HfFe<sub>2</sub>Ge (Fm-3m) / HISS / calculated E<sub>gap</sub> 2.2 eV
Sc5S2 (C2/c), (001) surface, 15.5 Å film / HSE06 / calculated E<sub>gap</sub> 0.0 eV
CaPb<sub>2</sub>O<sub>2</sub>Cl<sub>2</sub> (C2/m) / vdW-DF2 / calculated E<sub>gap</sub> 2.3 eV
ScTi<sub>2</sub>Zn<sub>6</sub> (P6/mmm) / HSE06 / calculated E<sub>gap</sub> 0.0 eV